First-principles data

[HSE06] Zr2SnO6 (space group P42/mnm): calculated min. direct gap = 4.34 eV